- bare Cu(111) slab, reaction [C4H7O2]* + Hf(NMe2)4 → NMe2* + [C4H7O2]Hf(NMe2)3* (Hf(NMe2)4 = tetrakis(dimethylamido)hafnium) at a full inhibitor layer of butanoic acid (bound by nPrCOOH → C4H7O2* + ½ H2; 6.1 per nm²), less one molecule per cell,, supercell area 1.48 nm², p_gas = 10 Pa: transition-state theory on rev-vdW-DF2//r²SCAN+rVV10 (remark: not checked against measurements; with estimated vibrations) lg(k/s⁻¹) for the reaction starting from the adsorbed state, 250 °C -17.6